vacancy-compensated Mg-doped HfO2 (monoclinic, P21/c) with 3.12% Mg on cation sites and 1.56% vacancies on O sites, 0% biaxial strain relative to the polar phase's (111) plane, lowest-energy orientation for this phase, one Hf31MgO63 SQS cell by DFT-LDA (remark: not checked against measurements; the monoclinic phase is strongly distorted) => average low-frequency dielectric constant at constant strain 23.5, clamped static ε_⊥, with the long axis at approx. 55° and the twofold axis at approx. 55° to the film normal and the normal within its acute angle 19.9, ε_∞ (mean) 4.89, minimum principal value of the static relative permittivity tensor at fixed strain 15.5, intermediate principal value of the clamped static dielectric tensor 21.3, highest principal static k value at fixed strain 33.6
TS1 (aqueous Si–N cleavage by OH⁻, Si(CH3)2(NH2)-NHSiH3 cluster model of SiCN), 3 further explicit waters, etchant at 1 mol/L, associative path; at this point: Si-O forms by B3LYP-D4/C-PCM => Si–N distance to the leaving group 1.756 Å, magnitude of the imaginary wavenumber 130 1/cm, incipient Si–O bond length 2.256 Å, attack angle relative to the bond to the leaving group 80 °
surface reaction SiH_ads → H_ads + Si_ads on the mixed Co–Si termination of CoSi(100) by rev-vdW-DF2 (remark: this method missed its lab check) => E_TS − E_IS, with the adsorbed reactant as initial state 0.01 eV
elementary step MoO2Cl* + * → MoO2* + Cl* on Mo(111) by RPBE//rev-vdW-DF2 (remark: this method puts whole depositions too far uphill) => reaction energy with each species adsorbed separately -0.01 eV
rearranged OH-terminated amorphous SiO2 after adsorption of 5.5 HCl/nm², lateral cell area of 1.45 nm² by r2SCAN+rVV10 (remark: a rebuilt layer, which a real surface needn't reach; from a provisional projection; one patch of a glass that a learned potential made) => mean ICOHP per H-O bond, added H with 1 O neighbors -8.78 eV, ICOBI bond index of the H–O bonds, averaged over added H with O coordination number 1 0.70
gaseous GaBr3(C2H4), name: tribromo(ethylene)gallium by ωB97X-D3(BJ) => Hirshfeld partial charge on gallium 0.38 e, Hirshfeld atomic charge of each Br -0.18 e, net charge on the bound ethylene molecule from Hirshfeld population analysis 0.17 e
gaseous SiCl2(NMe3), name: dichloro(trimethylamine)silicon by ωB97X-D3(BJ) => Hirshfeld partial charge on silicon 0.09 e, Hirshfeld atomic charge of each Cl -0.21 e, Hirshfeld charge on the trimethylamine ligand 0.32 e
freestanding (001)-oriented monoclinic HfO2 (P21/c) thin film with a thickness of 2 cation layers, each surface carrying 2 added H2O per 26 Å² by r2SCAN+rVV10 (remark: not checked against measurements) => average Bader charge on the cations of cation plane 1, counting inwards from the surface (mean of the two sides) 2.65 e